Calculated properties

K3NaCr2O8 (P-3m1)
functional: r2SCAN
heat of formation: -2.1 eV/atom

Ba4Pd3ZnP4 (R3)
functional: r2SCAN
heat of formation: -1.0 eV/atom